DFT results

neutral Si–N hydrolysis of Si(OH)3-NH2 (Si3N4 cluster model) in water, neat H₂O, associative path, 6 added explicit H₂O / r2SCAN-D4/SMD//B3LYP-D4 (remark: this method missed its lab check; in ωB97M-V/SMD it lies below a neighboring minimum, so is no barrier from that side) / Gibbs energy of the second transition state relative to the separated reactants (H transfer, 25 °C) 22.1 kJ/mol / Gibbs energy of the third transition state relative to the separated reactants (2 H transfers, 25 °C) 19.6 kJ/mol
the aqueous oxidation of the Si-Ge bond of Si(OH)3-GeH3 (a cluster model of SiGe) by peracetic acid, 3 further explicit waters, etchant at 1 mol/L, multistep oxidation / r2SCAN-D4/SMD//B3LYP-D4 (remark: this method missed its lab check; in ωB97M-V/SMD it lies below a neighboring minimum, so is no barrier from that side) / Gibbs energy of the second transition state relative to the separated reactants (H transfer, 25 °C) 43.3 kJ/mol
HF-mediated Si–O bond scission in the SiO2 model cluster Si(OSiH3)(OH)2-OSiH3 in water, 1 M etchant, 3 more waters treated explicitly, associative channel / PBE0-D3(BJ)/SMD//B3LYP-D4 (remark: this method missed its lab check; in ωB97M-V/SMD it lies below a neighboring minimum, so is no barrier from that side) / Gibbs energy of the second transition state relative to the separated reactants (H transfer, 25 °C) 43.8 kJ/mol
the aqueous cleavage of the Si-O bond of Si(OSiH3)2F-OSiH3 (a cluster model of SiO2) by H3PO4, 3 further explicit waters, etchant at 1 mol/L, associative path / ωB97M-V/SMD//B3LYP-D4 (remark: this method missed its lab check; in ωB97M-V/SMD it lies below a neighboring minimum, so is no barrier from that side) / Gibbs energy of the second transition state relative to the separated reactants (H transfer, 25 °C) 56.8 kJ/mol / Gibbs energy of the third transition state relative to the separated reactants (Si-O breaks, 25 °C) 56.8 kJ/mol